Q: What does HSE06 + spin-orbit coupling give for electrons in MoO2F2 (Cmcm)?
A: The Seebeck coefficient at 600 K and a carrier concentration of 1e+18 cm⁻³ is -683 μV K⁻¹, the Seebeck coefficient at 600 K and a carrier concentration of 1e+19 cm⁻³ is -485 μV K⁻¹, the Seebeck coefficient at 600 K and a carrier concentration of 1e+20 cm⁻³ is -289 μV K⁻¹ and the Seebeck coefficient at 600 K and a carrier concentration of 1e+21 cm⁻³ is -120 μV K⁻¹.